Cd6Zn2S2AsSe5 (P3m1), far pair | WC (remark: doubtful: it includes the strain energy of another functional's geometry) | pair association energy (negative favors association): 0.047 eV
NaSc7C6 (P1), close pair | r²SCAN (remark: doubtful: it includes the strain energy of another functional's geometry) | pair association energy (negative favors association): 0.306 eV
In6ReSe7 (P1), middle pair | r²SCAN (remark: doubtful: it includes the strain energy of another functional's geometry) | pair association energy (negative favors association): -0.248 eV
Ta4BiS7 (C2/m), close pair | r2SCAN+D3(BJ) (remark: doubtful: the cells may differ in a second way, such as a distortion that only some of them made, so their differences needn't come from the stated change) | pair association energy (negative favors association): -0.164 eV
In4Ga4Te7I (P1), middle pair | PET-OMAD-S (machine-learned potential) | pair association energy (negative favors association): 0.218 eV
Ga4B4P5TeSb2 (P1), close pair | SevenNet-l3i5 (machine-learned potential) (remark: doubtful: it relaxed to a cell whose proportions differ from the given one's by over 8%) | pair association energy (negative favors association): 0.075 eV
CaLa13Zr2 (P4/mmm), far pair | HSEsol (remark: doubtful: it includes the strain energy of another functional's geometry) | pair association energy (negative favors association): -0.168 eV
Y3Sc2AlPN5 (P1), far pair | r²SCAN | pair association energy (negative favors association): 0.346 eV
Ta8Nb2C7S (Cc), far pair | r2SCAN+SOC (remark: doubtful: it includes the strain energy of another functional's geometry) | pair association energy (negative favors association): -0.388 eV
Mg4Pd9AuP4 (Cm), far pair | r2SCAN+D3(BJ)-ATM+SOC (remark: doubtful: it includes the strain energy of another functional's geometry) | pair association energy (negative favors association): 0.719 eV
Al7GeC4O4 (C2/m), far pair | rMS-RPBEl (remark: doubtful: it includes the strain energy of another functional's geometry) | pair association energy (negative favors association): -1.013 eV
Ge3Bi10Se2Te21 (P3), far pair | rVV10 (remark: doubtful: the reference from which the result counts may be unsound) | pair association energy (negative favors association): -0.218 eV
ScTa5Nb10C8 (Cm), far pair | r2SCAN+SOC (remark: doubtful: it includes the strain energy of another functional's geometry) | pair association energy (negative favors association): 0.061 eV
Ta4Cr7Mo (P2/m), far pair | HISS (remark: doubtful: it includes the strain energy of another functional's geometry) | pair association energy (negative favors association): -0.003 eV
La6Sc3CoPt5 (Cmmm), close pair | HSE06 (remark: doubtful: it includes the strain energy of another functional's geometry) | pair association energy (negative favors association): 0.063 eV
B24AuSi7 (P1), middle pair | r2SCAN+D3(BJ) (remark: doubtful: the cell isn't fully relaxed) | pair association energy (negative favors association): -1.084 eV
In6GaSnP6 (P1), close pair | HSE06 (remark: doubtful: it includes the strain energy of another functional's geometry) | pair association energy (negative favors association): -1.430 eV
Pt2Au19Cu14 (P-1), middle pair | r2SCAN+SOC (remark: doubtful: it includes the strain energy of another functional's geometry) | pair association energy (negative favors association): 0.025 eV
CaCu4Al7Pb (C2), close pair | HSE06 (remark: doubtful: it includes the strain energy of another functional's geometry) | pair association energy (negative favors association): 0.029 eV
Mg5PbNb2Ir8 (Cmmm), middle pair | mBEEF (remark: doubtful: it includes the strain energy of another functional's geometry) | pair association energy (negative favors association): 0.626 eV
Sc7TaAg4Zn4 (C2/m), far pair | r2SCAN+SOC (remark: doubtful: it includes the strain energy of another functional's geometry) | pair association energy (negative favors association): -0.005 eV
Ti7BiGa4N4 (P-6m2), middle pair | HSE12s (remark: doubtful: it includes the strain energy of another functional's geometry) | pair association energy (negative favors association): -0.387 eV
Ti9Ge2Te16 (Cm), close pair | HSE06 (remark: doubtful: it includes the strain energy of another functional's geometry) | pair association energy (negative favors association): 0.007 eV
TaIr8Al27 (Cm), close pair | PET-MAD-S 1.6 (machine-learned potential) | pair association energy (negative favors association): -0.652 eV
Ca10PbSb5 (Amm2), middle pair | PBEsol | pair association energy (negative favors association): -0.002 eV
K3Ag3Os3I2Cl16 (P1), close pair | HSEsol (remark: doubtful: it includes the strain energy of another functional's geometry) | pair association energy (negative favors association): -0.078 eV
RuNi3InSi7 (P1), close pair | r²SCAN (remark: doubtful: it includes the strain energy of another functional's geometry) | pair association energy (negative favors association): -0.242 eV
SrMo8C9 (R3m), far pair | HSE06 (remark: doubtful: it includes the strain energy of another functional's geometry) | pair association energy (negative favors association): -0.885 eV
Zr2Co12GaSi6 (P1), middle pair | r²SCAN | pair association energy (negative favors association): 0.745 eV
Y25Sb5Se18Cl2 (P1), middle pair | LDA (remark: doubtful: it includes the strain energy of another functional's geometry) | pair association energy (negative favors association): -0.055 eV
Ti4MoRh11 (Ama2), far pair | PET-MAD-S 1.6 (machine-learned potential) | pair association energy (negative favors association): 0.148 eV
Ga7NiSb8 (P-4m2), far pair | r²SCAN (remark: doubtful) | pair association energy (negative favors association): 0.145 eV